Crystal	Space group	Theory	Remark	ω_max(Γ) [cm⁻¹]
MgAs2O6	P-31m	MACE-MPA-0 (machine-learned potential)	without LO-TO splitting	694
CdBi₂O₄	C2/m	MACE-MPA-0 (machine-learned potential)	without LO-TO splitting	498
MnMoFe₂As₄	Pm	PET-OMat-S (machine-learned potential)	without LO-TO splitting	291
HfZr₂Cu	P4/mmm	DFT (LDA)	without LO-TO splitting	191
LaPd6Sb	P4/mmm	MACE-MPA-0 (machine-learned potential)	without LO-TO splitting	157
C₁₀H₁₀I₄N₂Pt	C2/m	r²SCAN+D3(BJ)	without LO-TO splitting	3251
ZrPd₂Ga	P6₃/mmc	PET-MAD-S 1.6 (machine-learned potential)	without LO-TO splitting	212
La₄RhCu₃	Pmm2	DFT-HSE06	without LO-TO splitting	141